When La₂Pd₆Sb [R-3m] (spin-orbit: if heavy) is calculated with the Boltzmann equation for a metal (on r2SCAN's electron-phonon coupling, with PBEsol's spin-orbit correction), the phonon-limited resistivity at 300 K is 56.28 μΩ cm, the phonon-limited resistivity at 300 K along the best direction in r2SCAN, with any correction for spin-orbit coupling is 42.41 μΩ cm, the ratio of the highest to the lowest resistivity by direction in r2SCAN, with any correction for spin-orbit coupling is 1.59, the mean free path of electrons at 300 K in r2SCAN, with any correction for spin-orbit coupling is 3.8 nm, the Drude lifetime of the electrons at 300 K in r2SCAN, with any correction for spin-orbit coupling is 7.9 fs and the resistivity at 300 K of a square wire 8 nm wide in r2SCAN, with any correction for spin-orbit coupling is 61.5 μΩ cm.